Simulation summary

| formula | system | functional | remark | result |
|---|---|---|---|---|
| clean (111) facet of Rh | butanethiol adsorbed, 0.99 nm² supercell, gas pressure 10 Pa | transition-state theory on r²SCAN+rVV10 | r2SCAN+rVV10's magnetism here may be an artefact | log10 of the equilibrium fractional coverage by the intact molecule, ignoring reactions (250 °C) 0.0 |
| (benzene)(1,3-cyclohexadiene)ruthenium adsorbed on Ru(0001), with a full layer of H in fcc hollows | non-dissociative adsorption, θ = 0.99 nm⁻² | r²SCAN+rVV10 | - | deformation energy of the surface 0.00 eV; deformation energy of the adsorbate 0.02 eV; interaction energy of the deformed adsorbate and surface -0.76 eV; nonlocal dispersion term of the adsorption energy -0.56 eV |